Computed values

Calculations on the (010) surface of CoPtNiAl3 (space group Amm2) (8.2 Å film) with DFT (PBEsol) yield a net magnetic moment of 0.0 μB per atom. With DFT (PBEsol), we obtain for the (100) surface of Co3Cu (space group I4/mmm) (3.5 Å film) a net magnetic moment of 1.3 μB per atom. Calculations on a (10-10) film of Ti-Ga compound Ti₂Ga (roughly 8 Å in thickness, outermost Ga sites occupied by Sn) with DFT (PBEsol) (remark: doubtful) yield a net magnetic moment of 0.1 μB per atom. With DFT-LDA, we obtain for a (11-20) film of aluminium diboride (roughly 8 Å in thickness, outermost Al sites occupied by Mn) a net magnetic moment of 0.3 μB per atom. With r2SCAN meta-GGA, we obtain for CrGaS2Br2 (space group Pmm2) a net magnetic moment of 0.5 μB per atom. With DFT (PBE), we obtain for barium cobalt oxide (BaCoO₂) (space group P3₁21) a net magnetic moment of 0.8 μB per atom. With PBE+rVV10L+U, we obtain for a sheet of VCrO₂Br₂ (remark: doubtful) a net magnetic moment of 0.8 μB per atom. Calculations on the (110) surface of Heusler Ni₂MnSn (8.4 Å slab) with DFT (PBE) yield a net magnetic moment of 1.1 μB per atom. Calculations on the (112̄0) surface of Co-Ni-Cu compound CoNiCu (space group P3m1) (3.7 Å slab) with DFT (PBEsol) yield a net magnetic moment of 0.8 μB per atom. With r2SCAN meta-GGA, we obtain for Co2AgCu4 (space group C2/m) a net magnetic moment of 0.5 μB per atom. With DFT (PBEsol), we obtain for a (110) film of Fe-Co compound FeCo (roughly 10 Å in thickness, outermost Co sites occupied by Ru) a net magnetic moment of 2.0 μB per atom. With DFT (PBE), we obtain for lithium lanthanum vanadium oxide (LiLaVO₄) (space group P4/nmm) a net magnetic moment of 0.1 μB per atom. With DFT (PBEsol), we obtain for the (010) surface of Ru-Co-Ni-Al compound Ru₄CoNiAl₆ (space group Cmmm) (6.2 Å slab) a net magnetic moment of 0.0 μB per atom. Calculations on α-diiron trioxide (space group R3̄c) with HSE06 hybrid DFT (remark: doubtful: the cells may be in different spin or electronic states, so their differences needn't come from the stated change) yield a net magnetic moment of 2.0 μB per atom. As measured, it has a saturation moment per atom of 0.002 μB (α (hematite), in a saturating field, along perpendicular to [111], weak ferromagnetic moment of canted antiferromagnet). With DFT-LDA, we obtain for a sheet of NiGaS₂Br₂ (space group Pmm2) (2L) a net magnetic moment of 0.0 μB per atom. With WC, we obtain for the (0001) surface of CoCu2 (space group P-3m1) (6.3 Å film) a net magnetic moment of 0.5 μB per atom. With DFT (PBE), we obtain for the Fe-Co compound FeCo₃ (space group Fm3̄m) a net magnetic moment of 2.0 μB per atom. Calculations on a (010) film of calcium diantimonide (roughly 9 Å in thickness, outermost Ca sites occupied by Eu) with HSE03 yield a net magnetic moment of 1.1 μB per atom. Calculations on a (101) film of calcium cobalt arsenide (CaCo₂As₂) (around 11 Å in thickness, indices relative to the ordered structure's axes) with r2SCAN meta-GGA yield a net magnetic moment of 0.3 μB per atom. With DFT (PBEsol), we obtain for the (100) surface of PrCuAl3 (space group I4mm) (4.2 Å film) a net magnetic moment of 0.5 μB per atom. With DFT (PBEsol), we obtain for the (110) surface of RuIrCo3 (space group I4mm) (7.4 Å film) a net magnetic moment of 0.9 μB per atom. With WC, we obtain for a (110) film of Pt-Fe compound PtFe (with a thickness of about 8 Å) a net magnetic moment of 1.7 μB per atom. With DFT (PBE), we obtain for the (001) surface of face-centered cubic cobalt metal (8.8 Å slab) a net magnetic moment of 1.7 μB per atom. Calculations on the (11-20) surface of CoCu (space group P-6m2) (8.6 Å film) with RPBE yield a net magnetic moment of 0.8 μB per atom.